- BaSrLaTaO6 (space group Cm): vdW-DF-C09 (remark: doubtful: it includes the strain energy of another functional's geometry) energy of formation -3.43 eV per atom
- TiMoPt4Ag2 (space group P-4m2): OFR2 net moment 0.48 μB per atom
- C18H12Br4 (space group P-1), P = 4 GPa: rVV10 (remark: without LO-TO splitting) top optical phonon 3161 cm⁻¹
- KNi2Se2 (space group I4/mmm), on the lattice of KNi2S2: GGA-PBEsol bulk modulus 84 GPa
- In2SnTe (space group I-42d): HSE calculated band gap 0.25 eV
- TiCoPtZn (space group F-43m), on the lattice of TiCoNiZn: HSE density of states within about 0.2 eV of the Fermi level 0.225 states/eV per atom, spin polarisation near the Fermi level 97.19 %, shear modulus (Hill average) 113.3 GPa, Young's modulus (Hill average) 304.1 GPa, elastic constant C11 392.8 GPa, elastic constant C12 283.1 GPa
- NiAg8In5 (space group Amm2): r²SCAN volume 18.6 Å³ per atom
- CaSn2ZnO4 (space group Imm2): r2SCAN+D3(BJ) energy of formation -1.75 eV per atom